HfPt2S6 (R-3) by HSE06+D3(BJ) => electron effective mass 0.67 m_e
LaAgAu3In (R3m) by r²SCAN => density ρ 12.44 g/cm3, avg. NN distance rNN 2.949 Å, unit-cell parameter a 5.673 Å, c lattice constant 13.69 Å, mean Ag–neighbor distance (6 nearest neighbors) 2.809 Å, mean Au–neighbor distance (6 nearest neighbors) 2.827 Å
KAuC2 (P4_2/mmc) by r²SCAN => total (electronic + ionic) dielectric constant 8.5
Hg4Mg3Se2Te5 (R3m) by HSE => volume per atom 32.7 Å^3/atom
ordered NbW0.5Mo0.5 (Pmmm) by vdW-DF2 (remark: without LO-TO splitting) => highest-frequency Γ mode without LO–TO splitting 255 cm⁻¹
ScTiV2P2 (I4mm), on the lattice of ScZrV2P2 by PET-OMAD-S (machine-learned potential) => lowest ω_opt(Γ) (< 0 if imaginary) 173.5 cm⁻¹
NbTi2C2 (R-3m) by SG4 => density of states N(E) averaged over approximately EF ± 0.2 eV 0.748 states/eV per atom
Zn4SSeTe2 (I-42m) by GGA-PBEsol (remark: doubtful) => relative permittivity εr (electronic contribution, averaged over directions) 8.115, zero-frequency electronic refractive index (directional average) 2.849
LiIrTe2 (P-3m1) by TASK => electron effective mass 0.52 m_e
YMnSi (P4/nmm) by rVV10 (remark: without LO-TO splitting) => highest-frequency Γ mode without LO–TO splitting 349 cm⁻¹
TiSiS4 (I4_1/amd) by GGA-PBEsol => formation energy -0.86 eV per atom
GaWO4F (P4/nmm) by HSE => density ρ 6.004 g/cm3, avg. NN distance rNN 1.808 Å, unit-cell parameter a 6.770 Å, c lattice constant 4.062 Å, mean W–neighbor distance (4 nearest neighbors) 1.764 Å